Computed values

1. amorphous indium gallium oxide (1:5 In:Ga) with one O replaced by N: HSE (remark: a learned potential made the glass; not checked against measurements, and a related check on crystals missed; a single hole may be bound too weakly) configurational standard deviation over sites of the effective U 0.54 eV